First-principles data

Calculations on Al₃B [P-6m2] with r²SCAN yield a net spin moment of 0.00 μ_B/atom. With r²SCAN, we obtain for LiNbFe₂P₂ [Pmma] a largest local moment of 2.34 μ_B, a spontaneous magnetization of 0.00 T, an abs((N_↑ − N_↓)/(N_↑ + N_↓)) at E_F of 0.00 % and an energy advantage of parallel spin alignment over the best alternative arrangement of -18.2 meV per magnetic atom. With r2SCAN+rVV10, we obtain for cadmium germanium nitride [I-42d] a G-modulus of 73 GPa and an E of 191 GPa. With PBEsol, we obtain for AcFeNi₂ [R-3m] a largest local moment of 2.40 μ_B, a spontaneous magnetization of 0.00 T, an abs((N_↑ − N_↓)/(N_↑ + N_↓)) at E_F of 0.00 % and an energy advantage of parallel spin alignment over the best alternative arrangement of -45 meV per magnetic atom. Calculations on Ti₃OsIr [I4mm] with PBEsol yield a net spin moment of 0.00 μ_B/atom. With r²SCAN, we obtain for Lu₃InC [Cmcm] a B_0 of 82 GPa. With r2SCAN+U, we obtain for TiNb₂O₄ [P1] a largest local moment of 0.62 μ_B, an abs((N_↑ − N_↓)/(N_↑ + N_↓)) at E_F of 1 % and an energy advantage of parallel spin alignment over the best alternative arrangement of -41 meV per magnetic atom. Calculations on ordered BaTe₀.₂S₀.₈ [I4/m] with the RPA on formation and cohesion (on r2SCAN's orbitals) yield an E_f (RPA) of -2.33 eV/atom and a cohesive energy in the random-phase approximation of 4.54 eV/atom. Calculations on TiTa₂V₂C₄As [P6₃/mmc] with r²SCAN (remark: the magnetic order is undecided) yield a net spin moment of 0.00 μ_B/atom. With r²SCAN, we obtain for LaB3O6 [Pca21] (no spin) a G-modulus of 110 GPa and an E of 268 GPa. With r²SCAN, we obtain for Fe₄C [P312] a net spin moment of 1.97 μ_B/atom. With r²SCAN, we obtain for orthorhombic CoTe2 [Pnnm] a G-modulus of 45 GPa and an E of 113 GPa.